DFT results

Task: estimate the HSE06 ΔSCF on r²SCAN+rVV10 geometries result for a C atom (bonded to 3 H and N; one of 6 alike) of intact adsorbed Al(NMe2)3 on Si(100)-(2×1) with one OH and one H coadsorbed on each dimer in a non-alternating arrangement along the row (adsorbed at a surface density of 0.85 × 10¹⁴ per cm²) (remark: its lab check passed, but had no case like this; the surface is metastable, as it has a lower form; at best metastable, as a reacted form is lower).
Answer: core-level C 1s binding energy (from the vacuum level of the adsorbate-free surface, calibrated to one measured line) 289.75 eV

Q: What does PBEsol ΔSCF on r²SCAN+rVV10 geometries give for a C atom (bonded to 2 H, C and Al; one of 2 alike) of intact adsorbed AlEt3 on adsorbate-free β-Si3N4(0001) (adsorbed at a surface density of 0.67 × 10¹⁴ per cm²) (remark: its lab check passed, but had no case like this; the surface is metastable, as it has a lower form; at best metastable, as a reacted form is lower)?
A: The core-level C 1s binding energy (from the vacuum level of the adsorbate-free surface, calibrated to one measured line) is 289.60 eV.

Q: What does r²SCAN ΔSCF on r²SCAN+rVV10 geometries give for a C atom (in C6H16NSi; bonded to 3 H and C; C-C 1.54 Å; one of 3 alike) of reacted SiH3(NiPr2) (split into C6H16NSi (on Ga and N) and H (on Ga)) on bare, unpassivated (10-10) GaN (adsorbed at a surface density of 1.01 × 10¹⁴ per cm²) (remark: its lab check passed, but had no case like this; other products may be lower)?
A: The core-level C 1s binding energy (from the vacuum level of the adsorbate-free surface, calibrated to one measured line) is 290.49 eV.

Q: What does RPBE ΔSCF on r²SCAN+rVV10 geometries give for a C atom (bonded to H and 2 C, and to Rh of the surface; one of 4 alike) of intact adsorbed CpH on pristine Rh(111) (adsorbed at a surface density of 1.01 × 10¹⁴ per cm²) (remark: its lab check passed, but had no case like this)?
A: The core-level C 1s binding energy (from the Fermi level, calibrated to one measured line) is 283.76 eV.

Q: What does r²SCAN ΔSCF on r²SCAN+rVV10 geometries give for a C atom (in C2H5; bonded to 2 H and C, and to Al of the surface) of the adsorbed product of the step ZnEt2 → ZnEt* + Et* on bare AlN(10-10) (coverage 1.08 per nm²) (remark: its lab check passed, but had no case like this; the product may have lower forms)?
A: The core-level C 1s binding energy (from the vacuum level of the adsorbate-free surface, calibrated to one measured line) is 288.31 eV.

Q: What does RPBE ΔSCF on r²SCAN+rVV10 geometries give for a C atom (bonded to 3 H and C) of intact adsorbed EtI on pristine W(110) (adsorbed at a surface density of 0.88 × 10¹⁴ per cm²) (remark: its lab check passed, but had no case like this; at best metastable, as a reacted form is lower)?
A: The core-level C 1s binding energy (from the Fermi level, calibrated to one measured line) is 284.92 eV.

Task: estimate the r²SCAN ΔSCF on r²SCAN+rVV10 geometries result for a C atom (bonded to H and 2 C, and to Ir of the surface; one of 4 alike) of intact adsorbed CoCp2 on bare Ir(111) (coverage 0.98 per nm²) (remark: its lab check passed, but had no case like this; partly dissociated, with a bond stretched by over 18%; may be in another magnetic state).
Answer: core-level C 1s binding energy (from the Fermi level, calibrated to one measured line) 283.62 eV

Task: estimate the r²SCAN ΔSCF on r²SCAN+rVV10 geometries result for a C atom (bonded to 3 H and O; C-O 1.42 Å; one of 2 alike) of intact adsorbed Al(OMe)3 on pristine Cu(111) (adsorbed at a surface density of 1.14 × 10¹⁴ per cm²) (remark: its lab check passed, but had no case like this).
Answer: core-level C 1s binding energy (from the Fermi level, calibrated to one measured line) 285.76 eV

Task: estimate the PBEsol ΔSCF on r²SCAN+rVV10 geometries result for a C atom (in C12H21O2Ti; bonded to 3 H and O; one of 2 alike) of the adsorbed product of the step O-H* + Ti(C5Me5)(OMe)3 → O-Ti(C5Me5)(OMe)2* + MeOH on hydroxylated anatase TiO2(001), with 4.7 terminal OH per nm² (coverage 0.78 per nm²) (remark: its lab check passed, but had no case like this; the real surface's full reconstruction is left out; the product may have lower forms).
Answer: core-level C 1s binding energy (from the vacuum level of the adsorbate-free surface, calibrated to one measured line) 291.37 eV

Q: What does RPBE ΔSCF on r²SCAN+rVV10 geometries give for a C atom (in C2H6Al; bonded to 3 H and Al; one of 2 alike) of the adsorbed product of the step AlMe3 → AlMe2* + Me* on pristine Co(0001) (adsorbed at a surface density of 1.19 × 10¹⁴ per cm²) (remark: its lab check passed, but had no case like this; the product may have lower forms)?
A: The core-level C 1s binding energy (from the Fermi level, calibrated to one measured line) is 283.10 eV.

Task: estimate the PBEsol ΔSCF on r²SCAN+rVV10 geometries result for a C atom (in C2H3O2; bonded to 3 H and C) of reacted acetic acid (split into C2H3O2 (on Zn) and H (on O)) on wurtzite (B4) ZnO with a bare (10-10) surface (adsorbed at a surface density of 0.75 × 10¹⁴ per cm²) (remark: other products may be lower).
Answer: core-level C 1s binding energy (from the vacuum level of the adsorbate-free surface, calibrated to one measured line) 290.35 eV

Task: estimate the PBEsol ΔSCF on r²SCAN+rVV10 geometries result for a C atom (bonded to 3 H and N; one of 6 alike) of intact adsorbed HfCp(NMe2)3 on hydroxylated monoclinic HfO2(001), with 7.6 bridging OH per nm² (coverage 0.95 per nm²) (remark: its lab check passed, but had no case like this; partly dissociated, with a bond stretched by over 18%; at best metastable, as a reacted form is lower).
Answer: core-level C 1s binding energy (from the vacuum level of the adsorbate-free surface, calibrated to one measured line) 290.20 eV

Q: What does r²SCAN ΔSCF on r²SCAN+rVV10 geometries give for a C atom (bonded to H, 2 C and Zr; one of 5 alike) of intact adsorbed ZrCp(NMe2)3 on pristine (010) facet of Pnma NiSi (smallest lattice constant b) (adsorbed at a surface density of 0.44 × 10¹⁴ per cm²) (remark: its lab check passed, but had no case like this; the thin slab distorts; the surface is metastable, as it has a lower form; partly dissociated, with a bond stretched by over 18%; a charge-transfer final state, so the main line may lie higher)?
A: The core-level C 1s binding energy (from the Fermi level, calibrated to one measured line) is 284.85 eV.

Task: estimate the PBEsol ΔSCF on r²SCAN+rVV10 geometries result for a C atom (bonded to 2 F and C, and to Ga of the surface) of intact adsorbed hexafluorobutadiene on bare GaAs(110) (coverage 0.74 per nm²) (remark: its lab check passed, but had no case like this).
Answer: core-level C 1s binding energy (from the vacuum level of the adsorbate-free surface, calibrated to one measured line) 293.04 eV

Q: What does HSE06 ΔSCF on r²SCAN+rVV10 geometries give for a C atom (in C6H18N3Ti; bonded to 3 H and N; one of 6 alike) of the adsorbed product of the step O-H* + Ti(NMe2)4 → O-Ti(NMe2)3* + HNMe2 on Si0.5Ge0.5(100) with OH and H coadsorbed at the Si and Ge sites, respectively, of every dimer, on alternate sides of the row (adsorbed at a surface density of 0.82 × 10¹⁴ per cm²) (remark: its lab check passed, but had no case like this; one random arrangement of the alloy; the product may have lower forms)?
A: The core-level C 1s binding energy (from the vacuum level of the adsorbate-free surface, calibrated to one measured line) is 290.13 eV.

Q: What does HSE06 ΔSCF on r²SCAN+rVV10 geometries give for a C atom (bonded to 3 H and Al; one of 4 alike) of intact adsorbed [AlMe2Cl]2 on hydroxylated α-cristobalite SiO2(101) (single silanols, 4.9 OH/nm²) (adsorbed at a surface density of 0.61 × 10¹⁴ per cm²) (remark: its lab check passed, but had no case like this; partly dissociated, with a bond stretched by over 18%)?
A: The core-level C 1s binding energy (from the vacuum level of the adsorbate-free surface, calibrated to one measured line) is 288.85 eV.

Task: estimate the HSE06 ΔSCF on r²SCAN+rVV10 geometries result for a C atom (in C4H10AlO2; bonded to 3 H and C; one of 2 alike) of the adsorbed product of the step O-AlMe(OiPr)* + H2O2 → O-Al(OMe)(OiPr)* + H2O (earlier: AlMe2(OiPr) monomer binds at O-H and loses Me as CH4) on hydroxylated α-Al2O3(0001), with 15.3 bridging OH per nm² (coverage 0.73 per nm²) (remark: its lab check passed, but had no case like this; the product may have lower forms).
Answer: core-level C 1s binding energy (from the vacuum level of the adsorbate-free surface, calibrated to one measured line) 288.89 eV

Task: estimate the HSE06 ΔSCF on r²SCAN+rVV10 geometries result for a C atom (in C9H21O3Ti; bonded to H, O and 2 C; one of 3 alike) of the adsorbed product of the step O-H* + Ti(OiPr)4 → O-Ti(OiPr)3* + iPrOH on hydroxylated bixbyite In2O3(111), with 3.4 bridging OH per nm² (coverage 0.56 per nm²) (remark: its lab check passed, but had no case like this; the product may have lower forms).
Answer: core-level C 1s binding energy (from the vacuum level of the adsorbate-free surface, calibrated to one measured line) 290.91 eV

Task: estimate the HSE06 ΔSCF on r²SCAN+rVV10 geometries result for a C atom (in C4F5; bonded to C and F, and to O of the surface) of reacted hexafluorobutadiene (split into C4F5 (on Mg and O) and F (on Mg)) on bare, unpassivated (100) MgO (adsorbed at a surface density of 0.71 × 10¹⁴ per cm²) (remark: its lab check passed, but had no case like this; other products may be lower).
Answer: core-level C 1s binding energy (from the vacuum level of the adsorbate-free surface, calibrated to one measured line) 293.36 eV

Task: estimate the HSE06 ΔSCF on r²SCAN+rVV10 geometries result for a C atom (in C5H16NSi, which has no bond to the surface; bonded to 3 H and N; C-N 1.48 Å) of reacted SiMe3(NMe2) (turned into C5H16NSi (with H from the slab, with no bond to the surface)) on amorphous Ta2O5 with 4.7 OH per nm² (coverage 0.79 per nm²) (remark: its lab check passed, but had no case like this; one small patch, and a learned potential made the glass; the surface is metastable, as it has a lower form; other products may be lower).
Answer: core-level C 1s binding energy (from the vacuum level of the adsorbate-free surface, calibrated to one measured line) 292.01 eV

Task: estimate the PBEsol ΔSCF on r²SCAN+rVV10 geometries result for a C atom (bonded to 3 H and C) of intact adsorbed MeCHO on amorphous Si2N2O with 1.7 NH2, 3.4 OH and 3.4 NH per nm² (coverage 0.85 per nm²) (remark: its lab check passed, but had no case like this; one small patch, and a learned potential made the glass; the surface is metastable, as it has a lower form; at best metastable, as a reacted form is lower).
Answer: core-level C 1s binding energy (from the vacuum level of the adsorbate-free surface, calibrated to one measured line) 290.13 eV

Q: What does RPBE ΔSCF on r²SCAN+rVV10 geometries give for a C atom (in C5H5Ru; bonded to H, 2 C and Ru; one of 5 alike) of the adsorbed product of the step RuCp2 → Ru(C5H5)* + C5H5* on pristine Al(111) (adsorbed at a surface density of 0.91 × 10¹⁴ per cm²) (remark: its lab check passed, but had no case like this; the product may have lower forms)?
A: The core-level C 1s binding energy (from the Fermi level, calibrated to one measured line) is 284.66 eV.

Task: estimate the HSE06 ΔSCF on r²SCAN+rVV10 geometries result for a C atom (in C2H5S; bonded to 2 H, C and S) of reacted EtSH (split into C2H5S (on Zr) and H (on O)) on bare (001) surface of monoclinic ZrO2 (adsorbed at a surface density of 0.93 × 10¹⁴ per cm²) (remark: its lab check passed, but had no case like this; the surface is metastable, as it has a lower form; other products may be lower).
Answer: core-level C 1s binding energy (from the vacuum level of the adsorbate-free surface, calibrated to one measured line) 290.34 eV

Q: What does r²SCAN ΔSCF on r²SCAN+rVV10 geometries give for a C atom (in C6H16NSi; bonded to H, N and 2 C; C-N 1.52 Å, C-C 1.53 Å) of reacted SiH3(NiPr2) (split into C6H16NSi (on Ga and O) and H (on Ga)) on adsorbate-free β-Ga2O3(010) (adsorbed at a surface density of 0.73 × 10¹⁴ per cm²) (remark: its lab check passed, but had no case like this; the surface is metastable, as it has a lower form; other products may be lower)?
A: The core-level C 1s binding energy (from the vacuum level of the adsorbate-free surface, calibrated to one measured line) is 291.71 eV.

Q: What does HSE06 ΔSCF on r²SCAN+rVV10 geometries give for a C atom (in C2H6In; bonded to 3 H and In; one of 2 alike) of the adsorbed product of the step InMe3 → InMe2* + Me* on bare, unpassivated (110) InAs (adsorbed at a surface density of 0.64 × 10¹⁴ per cm²) (remark: its lab check passed, but had no case like this; the product may have lower forms)?
A: The core-level C 1s binding energy (from the vacuum level of the adsorbate-free surface, calibrated to one measured line) is 288.52 eV.

Q: What does HSE06 ΔSCF on r²SCAN+rVV10 geometries give for a surface C atom (bonded to C and 2 Si; 0.5 Å above the adsorbate-free surface's top heavy atom) beside adsorbed atomic O on bare (11-20) face of 4H-SiC (adsorbed at a surface density of 0.93 × 10¹⁴ per cm²) (remark: a bond of the surface opens)?
A: The core-level C 1s binding energy (from the vacuum level of the adsorbate-free surface, calibrated to one measured line) is 288.07 eV and the core-level C 1s binding-energy shift (relative to the substrate's own line) is 0.18 eV.

Q: What does HSE06 ΔSCF on r²SCAN+rVV10 geometries give for a C atom (bonded to 3 H and O) of intact adsorbed MeOH on bare (0001)-oriented slab of hexagonal La2O3 (adsorbed at a surface density of 0.83 × 10¹⁴ per cm²) (remark: its lab check passed, but had no case like this; at best metastable, as a reacted form is lower; a little less sure, as it converged slowly)?
A: The core-level C 1s binding energy (from the vacuum level of the adsorbate-free surface, calibrated to one measured line) is 291.20 eV.

Task: estimate the PBEsol ΔSCF on r²SCAN+rVV10 geometries result for a C atom (in C5H5Mg; bonded to H, 2 C and Mg; one of 5 alike) of the adsorbed product of the step MgCp2 → Mg(C5H5)* + C5H5* on pristine p(2×2)-reconstructed Ge(100) with buckled dimers (adsorbed at a surface density of 0.78 × 10¹⁴ per cm²) (remark: its lab check passed, but had no case like this; the product may have lower forms).
Answer: core-level C 1s binding energy (from the vacuum level of the adsorbate-free surface, calibrated to one measured line) 289.02 eV

Task: estimate the r²SCAN ΔSCF on r²SCAN+rVV10 geometries result for a C atom (bonded to 3 H and In; C-In 2.20 Å) of intact adsorbed (3-dimethylaminopropyl)dimethylindium on amorphous InGaZnO4 with 6.9 OH per nm² (coverage 0.86 per nm²) (remark: its lab check passed, but had no case like this; one small patch, and a learned potential made the glass; the surface is metastable, as it has a lower form; partly dissociated, with a bond stretched by over 18%; a bond of the surface opens).
Answer: core-level C 1s binding energy (from the vacuum level of the adsorbate-free surface, calibrated to one measured line) 288.31 eV